In experiments on unstrained MoIr (Pmma), the band gap is 0 eV (a metal, no gap). HSE06 predicts that AuCd-type MoIr (-3% uniaxial deformation along [001]) has a calculated band gap of 0.00 eV. GW (G0W0@HSE06) predicts that H2HgF4 in C2/m has a calculated band gap of 6.58 eV.